Simulation summary

Task: estimate the r2SCAN+rVV10 result for the Hf(101̄1)/Ca₃WO₆(101̄) interface.
Answer: minimum atom–atom distance between film and substrate 2.06 Å and interface dipole Δ 1.22 eV

Task: estimate the r2SCAN with HSE06 band edges result for a TiN contact on diamond(111) (remark: this method failed its lab check).
Answer: ΦBn 4.30 eV and ΦBp 1.00 eV

Q: What does r2SCAN with HSE06 band edges give for PdSi on Ga2AsSb(001) (remark: this method failed a lab check: a barrier's change between two contacts on one III–V crystal; this method failed a lab check: a barrier's change between two nitrides or other such compounds on Si or Ge)?
A: The ΦBn is 0.16 eV and the ΦBp is 0.25 eV.

Q: What does r2SCAN+rVV10 with HSE06 band edges give for P4/nmm NdOBr(001) on Pnnm OsSb2(010) (remark: 4f levels left out)?
A: The barrier height for holes going from NdOBr to OsSb₂ is -2.29 eV and the barrier height for electrons going from OsSb₂ to NdOBr is 2.32 eV.

Q: What does a dielectric-dependent hybrid with spin–orbit coupling give for β-Al0.5Ga1.5O3/β-Al0.25In0.25Ga1.5O3 on β-Ga2O3(001) (remark: this method failed a lab check: barrier for holes)?
A: The barrier height for holes going from β-Al₀.₅Ga₁.₅O₃ to β-Al₀.₂₅In₀.₂₅Ga₁.₅O₃ is -0.008 eV.

Task: estimate the r2SCAN result for a Mo₃Si contact on Si(001), with interfacial Ge.
Answer: interfacial energy γ 1.38 J/m²

Task: estimate the r2SCAN+rVV10 with HSE06 band edges result for GaP(110) on top of PdS(110).
Answer: barrier height for holes going from GaP to PdS 0.46 eV and barrier height for electrons going from PdS to GaP 1.79 eV

Q: What does r2SCAN give for a ZrNi contact on ZnO(0001̄)?
A: The interfacial energy γ is -3.84 J/m².

Task: estimate the r2SCAN with HSE06 band edges result for a ScGa₂ contact on AlGaSb₂(001) (remark: this method failed its lab check).
Answer: ΦBn 0.26 eV and ΦBp 0.59 eV

Q: What does r2SCAN with HSE06 band edges give for a PdSn₄ contact on ZnS(110) (remark: this method failed its lab check)?
A: The ΦBn is 1.29 eV and the ΦBp is 2.07 eV.

Task: estimate the r2SCAN+rVV10 result for the CuPd(110)/B-terminated HfB₂(0001) interface.
Answer: separation work 4.28 J/m², effective work of adhesion min(W_sep, 2γ_metal) 3.90 J/m², Young contact angle θY 0 degrees and interfacial distance 1.80 Å

Q: What does r2SCAN give for Mo₃Nb on an a-ZrO₂ substrate (remark: a learned potential made the glass; this method failed a lab check: effective work function on HfO₂)?
A: The effective work function is 3.960 eV.

Task: estimate the r2SCAN+rVV10 result for I-42d CuBSe2(101) on P-4m2 Ga2AsP(112) [zincblende (110)].
Answer: ideal work of separation (W_sep) 0.98 J/m², minimum atom–atom distance between film and substrate 2.17 Å and interface dipole Δ -0.10 eV

Task: estimate the HSE06 with spin–orbit coupling result for the junction between In₀.₁₈₇₅Ga₀.₈₁₂₅N and GaN on a (0001) ZnO substrate.
Answer: barrier height for electrons going from In₀.₁₈₇₅Ga₀.₈₁₂₅N to GaN 0.464 eV, calculated Eg(In₀.₁₈₇₅Ga₀.₈₁₂₅N) 2.402 eV and calculated Eg(GaN) 3.036 eV

Q: What does r2SCAN+rVV10 give for the NiMnSb(100)/Ta₂B(001) interface?
A: The ideal work of separation (W_sep) is 4.56 J/m², the minimum atom–atom distance between film and substrate is 2.53 Å and the contact potential across the interface is -1.18 eV.

Q: What does r2SCAN give for amorphous SiO2/largely crystalline HfO2 with an oxide layer of 75% Al and 25% Ac (remark: a learned potential made the glass)?
A: The ΔVth is -0.082 V, the increase in stack thickness is 2.265 Å and the (E − E_crystalline oxide) per cation is 0.017 eV.

Task: estimate the r2SCAN with HSE06 band edges result for a Hf₅Si₃ contact on Si(111), with interfacial Ga (remark: this method failed its lab check).
Answer: ΦBn 0.50 eV and ΦBp 0.62 eV

Task: estimate the r2SCAN+rVV10 result for P4/nmm LaOCl(001) on P63/mmc Co(10-10) (remark: an idealized interface; this method failed its lab check).
Answer: clamped-ion inverse interface capacitance -1.1 m²/F and added EOT (electronic response only) -0.4 Å

Task: estimate the r2SCAN result for C54-TiSi₂(010) contact on Si(001) with S_Si at the interface (sheet concentration of 1.35×10¹⁴ atoms/cm²) (remark: an idealized interface; this method failed its lab check).
Answer: ΔSBH for electrons (doped − undoped) -0.06 eV

Q: What does r2SCAN with HSE06 band edges give for a ScSi contact on AlGaAs₂(001) (remark: this method failed a lab check: a barrier's change between two contacts on one III–V crystal; this method failed a lab check: a barrier's change between two nitrides or other such compounds on Si or Ge)?
A: The ΦBn is 0.58 eV and the ΦBp is 1.16 eV.

Q: What does r2SCAN give for a CaMg₂ contact on AlN(101̄0)?
A: The interfacial energy γ is 1.53 J/m².

Task: estimate the a dielectric-dependent hybrid with spin–orbit coupling result for the junction between KTaO₃ and BiScO₃ on a (001) BiScO₃ substrate.
Answer: barrier height for holes going from KTaO₃ to BiScO₃ -0.705 eV, calculated Eg(KTaO₃) 3.691 eV and calculated Eg(BiScO₃) 3.488 eV

Q: What does r2SCAN+rVV10 with HSE06 band edges give for a film of PrHg(100) on YInO₃(101̄0) (remark: this method failed a lab check: a barrier's change between two metals on one substrate; 4f levels left out)?
A: The ΦBn is 0.03 eV and the ΦBp is 3.54 eV.

Task: estimate the r2SCAN with hybrid band edges result for single-layer MoS₂ with an a-Er₀.₅Si₀.₅O₁.₂₇N₀.₃₂ overlayer (remark: a learned potential made the glass; this method failed its lab check; 4f levels left out).
Answer: barrier height for electrons going from MoS₂ to Er₀.₅Si₀.₅O₁.₂₇N₀.₃₂ 2.751 eV and barrier height for holes going from MoS₂ to Er₀.₅Si₀.₅O₁.₂₇N₀.₃₂ 0.829 eV